First-principles data

| Formula | Space group | System | Functional | Magnetic moment [μB/atom] |
|---|---|---|---|---|
| TbAl4 | Imma | -2% biaxial strain parallel to (001) | PBEsol | 1.15 |
| Sc2BiFeO6 | Cm | +2% biaxial strain in the (001) plane | PBEsol | 0.50 |